Calculated properties

HSE06 gives IrRhCdAl [F-43m] (remark: without LO-TO splitting) a highest zone-center phonon frequency of 257 cm⁻¹. PBEsol predicts that La2Fe2O3S2 [I4/mmm] (remark: without LO-TO splitting) has a highest zone-center phonon frequency of 503 cm⁻¹. r2SCAN+rVV10 predicts that Cl₂Sn [C2/m, monoclinic] (+2.4% biaxial (100) strain at constant perpendicular cell length) (remark: without LO-TO splitting) has a highest zone-center phonon frequency of 242 cm⁻¹. MACE-MPA-0 (machine-learned potential) predicts that TiMnRhGe [F-43m] (+0.8% biaxial strain in the (001) plane) (remark: without LO-TO splitting) has a highest zone-center phonon frequency of 244 cm⁻¹.